When rock-salt titanium nitride in #225 is calculated with RPBE//rev-vdW-DF2 (remark: not checked against measurements), the harmonic ΔG of formation from Ti(s) + N2(g) at 200 °C and 1 bar N2 is -1.282 eV per atom, the harmonic ΔG of formation from Ti(s) + N2(g) at 300 °C and 1 bar N2 is -1.234 eV per atom and the harmonic ΔG of formation from Ti(s) + N2(g) at 400 °C and 1 bar N2 is -1.185 eV per atom. When tantalum pentaiodide in #62 is calculated with r2SCAN+rVV10//rev-vdW-DF2 (remark: not checked against measurements), the harmonic ΔG of formation from Ta(s) + I2(g) at 200 °C and 1 bar I2 is -0.536 eV per atom, the harmonic ΔG of formation from Ta(s) + I2(g) at 300 °C and 1 bar I2 is -0.473 eV per atom and the harmonic ΔG of formation from Ta(s) + I2(g) at 400 °C and 1 bar I2 is -0.411 eV per atom. When titanium dichloride in #160 is calculated with RPBE//rev-vdW-DF2 (remark: not checked against measurements), the harmonic ΔG of formation from Ti(s) + Cl2(g) at 200 °C and 1 bar Cl2 is -1.083 eV per atom, the harmonic ΔG of formation from Ti(s) + Cl2(g) at 300 °C and 1 bar Cl2 is -1.022 eV per atom and the harmonic ΔG of formation from Ti(s) + Cl2(g) at 400 °C and 1 bar Cl2 is -0.963 eV per atom. We ran optB88-vdW//rev-vdW-DF2 on rock-salt tantalum carbide (remark: not checked against measurements) and found that its free energy of formation at 200 °C from harmonic phonons is -0.664 eV per atom, its free energy of formation at 300 °C from harmonic phonons is -0.663 eV per atom and its free energy of formation at 400 °C from harmonic phonons is -0.662 eV per atom. We ran RPBE//rev-vdW-DF2 on zinc-blende boron phosphide (remark: not checked against measurements) and found that its ΔGf(200 °C) in the harmonic approximation, relative to α-B and black P is -0.398 eV per atom, its ΔGf(300 °C) in the harmonic approximation, relative to α-B and black P is -0.392 eV per atom and its ΔGf(400 °C) in the harmonic approximation, relative to α-B and black P is -0.387 eV per atom. We ran optB88-vdW//rev-vdW-DF2 on zirconium tribromide in #193 (remark: not checked against measurements; has imaginary modes; open d shells are described poorly without a U) and found that its harmonic ΔG of formation from Zr(s) + Br2(g) at 200 °C and 1 bar Br2 is -1.418 eV per atom, its harmonic ΔG of formation from Zr(s) + Br2(g) at 300 °C and 1 bar Br2 is -1.360 eV per atom and its harmonic ΔG of formation from Zr(s) + Br2(g) at 400 °C and 1 bar Br2 is -1.303 eV per atom. We ran RPBE//rev-vdW-DF2 on boron nitride in #187 (remark: not checked against measurements) and found that its harmonic Gibbs formation energy at 200 °C and 1 bar N2, vs. α-boron and N2 gas is -0.863 eV per atom, its harmonic Gibbs formation energy at 300 °C and 1 bar N2, vs. α-boron and N2 gas is -0.817 eV per atom and its harmonic Gibbs formation energy at 400 °C and 1 bar N2, vs. α-boron and N2 gas is -0.771 eV per atom. We ran RPBE//rev-vdW-DF2 on Ir2Al9 in P21/c (remark: not checked against measurements) and found that its free energy of formation at 200 °C from harmonic phonons is -0.498 eV per atom, its free energy of formation at 300 °C from harmonic phonons is -0.495 eV per atom and its free energy of formation at 400 °C from harmonic phonons is -0.492 eV per atom. We ran RPBE//rev-vdW-DF2 on molybdenum boride (Mo3B2) in #127 (remark: not checked against measurements) and found that its free energy of formation at 200 °C from harmonic phonons is -0.402 eV per atom, its free energy of formation at 300 °C from harmonic phonons is -0.404 eV per atom and its free energy of formation at 400 °C from harmonic phonons is -0.406 eV per atom. When titanium(IV) chloride in #14 is calculated with rev-vdW-DF2 (remark: not checked against measurements; has imaginary modes), the harmonic ΔG of formation from Ti(s) + Cl2(g) at 200 °C and 1 bar Cl2 is -1.461 eV per atom, the harmonic ΔG of formation from Ti(s) + Cl2(g) at 300 °C and 1 bar Cl2 is -1.407 eV per atom and the harmonic ΔG of formation from Ti(s) + Cl2(g) at 400 °C and 1 bar Cl2 is -1.354 eV per atom. We ran RPBE//rev-vdW-DF2 on tantalum bromide (Ta3Br7) in #64 (remark: not checked against measurements) and found that its harmonic ΔG of formation from Ta(s) + Br2(g) at 200 °C and 1 bar Br2 is -0.537 eV per atom, its harmonic ΔG of formation from Ta(s) + Br2(g) at 300 °C and 1 bar Br2 is -0.478 eV per atom and its harmonic ΔG of formation from Ta(s) + Br2(g) at 400 °C and 1 bar Br2 is -0.420 eV per atom. We ran optB88-vdW//rev-vdW-DF2 on beta-brass (CuZn) (remark: not checked against measurements; has imaginary modes) and found that its free energy of formation at 200 °C from harmonic phonons is -0.082 eV per atom, its free energy of formation at 300 °C from harmonic phonons is -0.083 eV per atom and its free energy of formation at 400 °C from harmonic phonons is -0.084 eV per atom. When D022 niobium trialuminide is calculated with rev-vdW-DF2 (remark: not checked against measurements), the free energy of formation at 200 °C from harmonic phonons is -0.380 eV per atom, the free energy of formation at 300 °C from harmonic phonons is -0.372 eV per atom and the free energy of formation at 400 °C from harmonic phonons is -0.365 eV per atom. We ran RPBE//rev-vdW-DF2 on L12 Zr3Al (remark: not checked against measurements) and found that its free energy of formation at 200 °C from harmonic phonons is -0.276 eV per atom, its free energy of formation at 300 °C from harmonic phonons is -0.273 eV per atom and its free energy of formation at 400 °C from harmonic phonons is -0.270 eV per atom. We ran r2SCAN+rVV10//rev-vdW-DF2 on CsCl-type IrAl (remark: not checked against measurements) and found that its free energy of formation at 200 °C from harmonic phonons is -0.994 eV per atom, its free energy of formation at 300 °C from harmonic phonons is -0.989 eV per atom and its free energy of formation at 400 °C from harmonic phonons is -0.984 eV per atom. When tetravanadium heptoxide in #2 is calculated with optB88-vdW//rev-vdW-DF2 (remark: not checked against measurements; open d shells are described poorly without a U), the harmonic ΔG of formation from V(s) + O2(g) at 200 °C and 1 bar O2 is -2.304 eV per atom, the harmonic ΔG of formation from V(s) + O2(g) at 300 °C and 1 bar O2 is -2.244 eV per atom and the harmonic ΔG of formation from V(s) + O2(g) at 400 °C and 1 bar O2 is -2.185 eV per atom.